compound & space group & case & theory & result \\
\hline
Ta$_2$NbWC$_4$ & R3m, rhombohedral & under +3% shear between [1$\bar{1}$00] and [11$\bar{2}$0] & revPBE & electronic density of states near the Fermi level (within about 0.2 eV) 0.344 states/eV per atom \\
FeCo2MnNi4 & P-4m2 & - & RPBE & electronic density of states near the Fermi level (within about 0.2 eV) 0.872 states/eV per atom; spin polarization ratio near the Fermi energy -49.28 %; maximum local spin moment 3.318 Bohr magnetons \\